Calculated properties

α-AlF3(01-12) at its sixfold site, reaction Al(hfac)2* + F* → Al vacancy + AlF(hfac)2(g) at a top Al atom (originally bonded to 6 F), 1.92 nm² cell | RPBE//r²SCAN+rVV10 (remark: not checked against measurements; a state may be metastable) | energy to desorb the etch product 0.55 eV
α-PdCl2(110), reaction Pd(CF3COO)2* → Pd vacancy + Pd(CF3COO)2(g) at a top Pd atom (originally bonded to 4 Cl), 1.55 nm² cell | RPBE//r²SCAN+rVV10 (remark: not checked against measurements) | energy to desorb the etch product 1.15 eV
SnF4 (001), reaction Sn(NMe2)4* → Sn vacancy + Sn(NMe2)4(g) at a top Sn atom (originally bonded to 6 F), 1.65 nm² supercell | rev-vdW-DF2//r²SCAN+rVV10 (remark: not checked against measurements; a state may be metastable) | energy to desorb the etch product 3.99 eV
fluorinated bixbyite In2O3(111), with 3.4 F per nm², reaction In(NH2)2* + F* → In vacancy + InF(NH2)2(g) at a top In atom (originally bonded to 3 O and 3 F), 1.78 nm² cell | r²SCAN+rVV10 (remark: not checked against measurements) | energy to desorb the etch product 6.07 eV
(010) surface of fluorinated β-Ga2O3, 11.6 F atoms/nm², reaction Ga(tfac)3* → Ga vacancy + Ga(tfac)3(g) (tfac = trifluoroacetylacetonate) at a top Ga atom (originally bonded to 3 F and 2 O), 1.37 nm² supercell | r²SCAN+rVV10 (remark: not checked against measurements; a state may be metastable; crowded by its periodic images; the surface is metastable, as it has a lower form) | energy to desorb the etch product 3.41 eV
chlorinated monoclinic HfO2(-111), with 9.2 Cl per nm², reaction Hf(NH2)* + 3 Cl* → Hf vacancy + HfCl3(NH2)(g) at a top Hf atom (originally bonded to 4 O and 3 Cl), 1.31 nm² cell | rev-vdW-DF2//r²SCAN+rVV10 (remark: not checked against measurements; a state may be metastable; includes the strain of a crowded layer; may include a rearrangement of the surface) | energy to desorb the etch product 1.90 eV
GaF3(01-12), fivefold site, reaction GaH* + 2 F* → Ga vacancy + GaHF2(g) at a top Ga atom (originally bonded to 5 F), 2.01 nm² supercell | rev-vdW-DF2//r²SCAN+rVV10 (remark: not checked against measurements; a state may be metastable) | energy to desorb the etch product 2.89 eV
fluorinated rutile SnO2(110), with 9.3 F per nm², reaction Sn(tfac)* + 3 F* → Sn vacancy + SnF3(tfac)(g) (tfac = trifluoroacetylacetonate) at a top Sn atom (originally bonded to 5 O and 1 F), 1.29 nm² cell | rev-vdW-DF2//r²SCAN+rVV10 (remark: not checked against measurements; sensitive to the slab's thickness) | energy to desorb the etch product 4.15 eV
PbF2(111) in the β phase, reaction Pb(PMe3)2* + 2 F* → Pb vacancy + PbF2(PMe3)2(g) at a top Pb atom (originally bonded to 7 F), 1.35 nm² supercell | r²SCAN+rVV10 (remark: not checked against measurements; a state may be metastable; crowded by its periodic images; the vacancy's form may be peculiar to r2SCAN+rVV10) | energy to desorb the etch product 1.14 eV
HfF4(100) with one added HfF4 unit, reaction HfBr4* → HfBr4(g) at the added Hf atom (originally bonded to 6 F), 1.52 nm² cell | HSE06-D3(BJ)//r²SCAN+rVV10 (remark: not checked against measurements; a state may be metastable) | energy to desorb the etch product 1.40 eV
amorphous SiO2 with 1.4 free OH per nm², reaction Si(OCH3)4* + 4 H* (on O) → Si vacancy holding 4 H + Si(OCH3)4(g) at a top Si atom (originally bonded to 4 O), 1.45 nm² cell | HSE06-D3(BJ)//r²SCAN+rVV10 (remark: not checked against measurements; a state may be metastable; another Si also takes a fifth neighbour, which the equation doesn't show; one patch of a glass that a learned potential made; the site is in a strained three-membered ring; the surface is metastable, as it has a lower form) | energy to desorb the etch product 1.78 eV
CoCl2(10-14) with one added CoCl2 unit, reaction Co(PEt3)2* + 2 Cl* → CoCl2(PEt3)2(g) at the added Co atom (originally bonded to 4 Cl), 1.49 nm² supercell | r²SCAN+rVV10 (remark: not checked against measurements; another spin state is close in energy) | energy to desorb the etch product 1.92 eV